Compound; System; Functional; Minimum Hf–N bond length [Å]; max. Hf-N bond distance [Å]; Height relative to the topmost heavy atom of the surface before adsorption [Å]
β-Si3N4(0001) termination carrying 6.0 NH2 + 6.0 NH per nm²; "Hf atom (in a molecule with no bond to the surface; bonded to 4 N) of intact adsorbed Hf(NMe2)4, adsorbate coverage of 0.67 per nm²"; r2SCAN+rVV10; 2.03; 2.05; 3.6